{"formula": "monoclinic FeGaI₆", "sg": "Cm, monoclinic", "case": "at 2 GPa", "xc": "rev-vdW-DF2", "net spin moment [μB/atom]": 0.62}